DFT results

With transition-state theory on HSE06-D3(BJ)//r²SCAN+rVV10, we obtain for the reaction Si-H* + PO(OMe)3 → Si-PO(OMe)2* + MeOH (ligand exchange on a hydrogen-ended surface) on H:Si(100)-2×1 with both atoms of every dimer singly terminated (1.18 nm² cell) (remark: not checked against measurements) a log10(k/s⁻¹) from the adsorbed state at 100 °C of -24.7, a log10(k/s⁻¹) from the adsorbed state at 200 °C of -16.8, a log10(k/s⁻¹) from the adsorbed state at 300 °C of -11.7 and a log10(k/s⁻¹) from the adsorbed state at 400 °C of -8.0.

Calculations on the reaction Si2H6(g) → SiH3* + SiH3* (dissociative adsorption; SiH3 goes to the N atom and SiH3 to the Al atom) at two bonded surface atoms (bare Al and bare N) on clean (11-20) AlN (1.07 nm² cell) with transition-state theory on rev-vdW-DF2//r²SCAN+rVV10 (remark: r2SCAN+rVV10 missed its lab check on barriers; a higher saddle may lie on the way) yield a log10(k/s⁻¹) from the adsorbed state at 1100 °C of 12.3 and a log10(k/s⁻¹) from the adsorbed state at 1350 °C of 12.6.